Relaxed structures from a DFT study of the aqueous cleavage of the Si-C bond of SiF3-CH3 (a cluster model of a low-k organosilicate) by H3PO4; 3 further explicit waters

They can include metastable forms and fragments. Learned potentials proposed many of the starting structures.

An intermediate (1 C, 3 F, 12 H, 7 O, 1 P and 1 Si atoms, singlet), relaxed in B3LYP-D4 in a continuum of water:
25
pbc="F F F"
F -1.972 -1.081 2.948
Si -1.305 -0.846 1.416
F 0.183 -0.653 2.104
F -2.194 0.513 1.214
C -1.834 -2.462 0.678
O -0.862 1.841 -1.316
P -0.661 0.321 -1.485
O -2.002 -0.098 -2.193
O 0.482 -0.009 -2.477
O -0.413 -0.4 -0.181
O 2.228 0.905 1.006
O 0.57 2.978 0.397
O 2.799 -0.029 -1.489
H -2.452 -3.059 1.363
H -2.398 -2.28 -0.25
H -0.943 -3.047 0.4
H -0.277 2.328 -0.587
H -2.07 -1.037 -2.442
H 1.452 -0.041 -2.079
H 1.605 0.285 1.434
H 2.949 1.038 1.641
H 0.059 3.199 1.192
H 1.223 2.288 0.685
H 3.158 -0.928 -1.427
H 2.675 0.274 -0.552

The products' complex (1 C, 3 F, 12 H, 7 O, 1 P and 1 Si atoms, singlet), relaxed in B3LYP-D4 in a continuum of water:
25
pbc="F F F"
F 1.842 -1.113 2.162
Si 0.898 -1.359 0.825
F 2.193 -1.325 -0.148
F 0.248 -2.694 1.476
C 2.581 2.202 0.18
O -1.029 2.239 1.609
P -1.077 1.032 0.599
O -0.923 1.536 -0.783
O -2.437 0.321 0.919
O 0.059 0.056 1.053
O 0.137 -0.141 -2.62
O -2.686 -2.003 -0.329
O -0.045 -1.805 -0.692
H 3.398 2.888 -0.09
H 2.929 1.5 0.95
H 2.262 1.639 -0.708
H -1.12 2.019 2.553
H 1.73 2.777 0.57
H -3.032 -2.741 0.201
H -1.021 -1.99 -0.592
H -2.609 -0.551 0.45
H 1.049 0.093 -2.852
H -3.219 -1.989 -1.142
H -0.204 0.609 -2.072
H 0.075 -1.2 -1.517

An intermediate (1 C, 3 F, 12 H, 7 O, 1 P and 1 Si atoms, singlet), relaxed in B3LYP-D4 in a continuum of water:
25
pbc="F F F"
F -2.537 -1.725 -2.145
Si -1.47 -0.537 -1.642
F -1.174 -1.347 -0.235
F -0.438 -0.885 -2.857
C -2.639 0.896 -1.655
O 0.86 -2.091 1.4
P 1.525 -1.072 2.415
O 2.478 -0.146 1.573
O 2.209 -1.798 3.501
O 0.391 -0.139 2.98
O -0.468 1.743 1.332
O 2.409 -0.406 -1.042
O -0.05 0.668 -1.091
H -2.387 1.557 -2.501
H -3.682 0.571 -1.764
H -2.54 1.494 -0.737
H -0.02 2.591 1.487
H 2.481 -0.268 0.575
H 2.435 -1.33 -1.344
H 0.173 -1.73 0.796
H 0.054 0.579 2.364
H -1.417 1.929 1.438
H 3.11 0.052 -1.534
H 0.871 0.291 -1.111
H -0.173 1.105 -0.203
